Within r2SCAN+rVV10, the reaction H2O(g) → O(surface) + H2(g) on H-passivated Ge(111), one H per top Ge, with 14.4 nm⁻² O added by adsorption (surface unit cell of 1.25 nm²) (remark: this method missed its lab check on metals; a rebuilt layer, which a real surface needn't reach) is found to have a mean differential reaction energy over the range from zero to this coverage of -0.08 eV. The reaction HI(g) → I(surface) + 1/2 H2(g) on I adsorbed on clean Ru(0001), coverage 5.3 nm⁻² (surface unit cell of 0.76 nm²) was studied in rev-vdW-DF2//r2SCAN+rVV10 (remark: r2SCAN+rVV10 missed its lab check), where its mean differential reaction energy over the range from zero to this coverage equals -2.50 eV. Within HSE06//r2SCAN+rVV10, the reaction O(surface) + 1/2 S2(g) → S(surface) + 1/2 O2(g) on initially bare α-Al2O3(0001), after replacing 2.9 O per nm² by S (surface unit cell of 1.37 nm²) (remark: not checked against measurements; a rebuilt layer, which a real surface needn't reach) is found to have a mean differential reaction energy over the range from zero to this coverage of 2.20 eV. Within rev-vdW-DF2//r2SCAN+rVV10, the reaction 1/2 O2(g) → O(surface) on O adsorbed on clean Ag(100), coverage 24.1 nm⁻² (surface unit cell of 1.33 nm²) (remark: r2SCAN+rVV10 missed its lab check; a rebuilt layer, which a real surface needn't reach; the slab may be too thin) is found to have a mean differential reaction energy over the range from zero to this coverage of -0.39 eV and a mean reaction energy between 18.1 nm⁻² and this coverage of -0.28 eV. Within RPBE//r2SCAN+rVV10, the reaction HF(g) → HF(surface, split or whole) on hydroxylated monoclinic ZrO2(001), with 7.5 bridging OH per nm², after adsorbing 5.6 HF per nm² (1.07 nm² cell) (remark: not checked against measurements; a lower structure may exist; a rebuilt layer, which a real surface needn't reach) is found to have a mean differential reaction energy over the range from zero to this coverage of -0.76 eV and a mean reaction energy between 3.7 nm⁻² and this coverage of -0.68 eV. The reaction Cl(g) → Cl(surface) on Cl adsorbed on clean Au(111), coverage 4.6 nm⁻² (surface unit cell of 0.87 nm²) was studied in rev-vdW-DF2//r2SCAN+rVV10 (remark: r2SCAN+rVV10 missed its lab check), where its mean differential reaction energy over the range from zero to this coverage equals -2.44 eV. The reaction Cl(g) → Cl(surface) on Cl/Si0.5Ge0.5(100)-p(2×2) (buckled dimers) at 6.5 Cl nm⁻², from the clean surface (surface unit cell of 1.23 nm²) was studied in rev-vdW-DF2//r2SCAN+rVV10 (remark: r2SCAN+rVV10 missed its lab check on metals; one random arrangement of the alloy), where its mean differential reaction energy over the range from zero to this coverage equals -3.67 eV. The reaction F(g) → F(surface) on initially bare GaAs(110), after adsorbing 5.9 F per nm² (1.35 nm² cell) was studied in RPBE//r2SCAN+rVV10 (remark: r2SCAN+rVV10 missed its lab check on metals; a rebuilt layer, which a real surface needn't reach), where its mean differential reaction energy over the range from zero to this coverage equals -4.19 eV. Within RPBE//r2SCAN+rVV10, the reaction O(surface) + 2 HCl(g) → 2 Cl(surface) + H2O(g) on tetragonal SrTiO3(001) with a TiO2 top layer, originally bare, after O-to-Cl substitution of 5.0 O per nm² at 2 Cl per replaced O (surface unit cell of 1.21 nm²) (remark: not checked against measurements; a rebuilt layer, which a real surface needn't reach) is found to have a mean differential reaction energy over the range from zero to this coverage of -1.06 eV and a mean reaction energy between 2.5 nm⁻² and this coverage of -0.86 eV. The reaction HCl(g) → Cl(surface) + 1/2 H2(g) on initially clean ZrN(100) after adsorption of 1.2 Cl atoms per nm² (surface unit cell of 0.84 nm²) was studied in RPBE//r2SCAN+rVV10 (remark: not checked against measurements), where its mean differential reaction energy over the range from zero to this coverage equals -2.03 eV. The reaction Cl(g) → Cl(surface) on initially clean GaN(10-10) after adsorption of 12.2 Cl atoms per nm² (surface unit cell of 0.99 nm²) was studied in RPBE//r2SCAN+rVV10 (remark: not checked against measurements; a rebuilt layer, which a real surface needn't reach), where its mean differential reaction energy over the range from zero to this coverage equals -2.28 eV. Within rev-vdW-DF2//r2SCAN+rVV10, the reaction 1/2 S2(g) → S(surface) on S adsorbed on clean Rh(111), coverage 1.3 nm⁻² (surface unit cell of 0.75 nm²) (remark: r2SCAN+rVV10 missed its lab check; r2SCAN+rVV10's magnetism here may be an artefact) is found to have a mean differential reaction energy over the range from zero to this coverage of -3.16 eV. Within RPBE//r2SCAN+rVV10, the reaction O(surface) + 2 HCl(g) → 2 Cl(surface) + H2O(g) on initially clean, siloxane-terminated α-quartz SiO2(0001) with 3.5 O/nm² replaced by Cl (2 Cl per O) (surface unit cell of 1.44 nm²) (remark: not checked against measurements; a rebuilt layer, which a real surface needn't reach) is found to have a mean differential reaction energy over the range from zero to this coverage of -0.30 eV and a mean reaction energy between 2.8 nm⁻² and this coverage of -0.18 eV. The reaction HBr(g) → Br(surface) + 1/2 H2(g) on initially clean InP(110) after adsorption of 8.2 Br atoms per nm² (surface unit cell of 1.47 nm²) was studied in RPBE//r2SCAN+rVV10 (remark: r2SCAN+rVV10 missed its lab check on metals; a rebuilt layer, which a real surface needn't reach), where its mean differential reaction energy over the range from zero to this coverage equals -0.56 eV. The reaction 1/2 F2(g) → F(surface) on F/4H-SiC(11-20) at 29.8 F per nm², starting from the bare surface (surface unit cell of 1.07 nm²) was studied in rev-vdW-DF2//r2SCAN+rVV10 (remark: r2SCAN+rVV10 missed its lab check on metals; a rebuilt layer, which a real surface needn't reach), where its mean differential reaction energy over the range from zero to this coverage equals -3.80 eV and its mean reaction energy between 22.4 nm⁻² and this coverage equals -3.24 eV. Within HSE06//r2SCAN+rVV10, the reaction NH3(g) → N(surface) + 3/2 H2(g) on initially bare Si(100), with buckled dimers (p(2×2)), after adsorbing 6.8 N per nm² (1.18 nm² cell) (remark: r2SCAN+rVV10 missed its lab check on metals; a rebuilt layer, which a real surface needn't reach) is found to have a mean differential reaction energy over the range from zero to this coverage of -0.09 eV. The reaction 1/2 Cl2(g) → Cl(surface) on Cl adsorbed on clean Pd(111), coverage 15.3 nm⁻² (surface unit cell of 0.79 nm²) was studied in RPBE//r2SCAN+rVV10 (remark: r2SCAN+rVV10 missed its lab check; a rebuilt layer, which a real surface needn't reach; its electronic state is in doubt; r2SCAN+rVV10's magnetism here may be an artefact), where its mean differential reaction energy over the range from zero to this coverage equals -0.65 eV and its mean reaction energy between 11.5 nm⁻² and this coverage equals -0.21 eV. Within HSE06//r2SCAN+rVV10, the reaction HCl(g) → Cl(surface) + 1/2 H2(g) on initially bare diamond(100), with symmetric dimers (2×1), after adsorbing 15.8 Cl per nm² (1.01 nm² cell) (remark: r2SCAN+rVV10 missed its lab check on metals; a rebuilt layer, which a real surface needn't reach; r2SCAN+rVV10's magnetism here may be an artefact) is found to have a mean differential reaction energy over the range from zero to this coverage of 0.23 eV. Within rev-vdW-DF2//r2SCAN+rVV10, the reaction O(g) → O(surface) on O adsorbed on clean Nb(110), coverage 19.6 nm⁻² (surface unit cell of 0.92 nm²) (remark: r2SCAN+rVV10 missed its lab check; a rebuilt layer, which a real surface needn't reach) is found to have a mean differential reaction energy over the range from zero to this coverage of -7.67 eV. Within r2SCAN+rVV10, the reaction 1/2 S2(g) → S(surface) on CoSi2(111) with an Si-Co-Si surface trilayer, originally bare, with an adsorbed S density of 3.6 atoms nm⁻² (surface unit cell of 1.10 nm²) (remark: not checked against measurements; a rebuilt layer, which a real surface needn't reach) is found to have a mean differential reaction energy over the range from zero to this coverage of -2.11 eV and a mean reaction energy between 0.9 nm⁻² and this coverage of -2.13 eV. The reaction H2O(g) → O(surface) + H2(g) on initially bare Ta(110), after adsorbing 19.6 O per nm² (0.92 nm² cell) was studied in r2SCAN+rVV10 (remark: this method missed its lab check; a rebuilt layer, which a real surface needn't reach), where its mean differential reaction energy over the range from zero to this coverage equals -2.41 eV.